r²SCAN+rVV10 gives cubic AlGd$_3$O (Pm$\bar{3}$m) a density of 7.91 g/cm³, an energy above competing phases of 0 meV/atom, a cohesive energy of 5.36 eV/atom and a states at Fermi level of 0.35 per eV per atom.
r2SCAN predicts that ScZrSn (P4/nmm) has a density of 5.93 g/cm³, an energy above competing phases of 1 meV/atom, a cohesive energy of 4.95 eV/atom and a states at Fermi level of 0.54 per eV per atom.
r²SCAN+rVV10 predicts that SnGe2As3 (P-3m1) has a volume of 20.6 Å³/atom.
HSE06 gives AlSe (R3m) a calculated band gap of 1.81 eV.
r²SCAN, for its lowest face predicts that hexagonal BeTi$_6$Te$_2$ (P$\bar{6}$2m) has a surface energy of 1.29 J/m² and a work function of 3.77 eV.
r2SCAN gives NiRuCuSi (F-43m) a volume of 11.7 Å³/atom.
r2SCAN predicts that a (21$\bar{3}$1) slab of rhombohedral Al$_{12}$Sr$_7$RaO$_{24}$Se$_2$ (R3m) has a surface energy of 1.33 J/m2.
derived from HSE06, and from the study of doping limits (r²SCAN, against HSE06's band edges) predicts that orthorhombic Ga$_2$InN$_3$ (Cmc2$_1$) has a span between the two doping limits of 3.45 eV.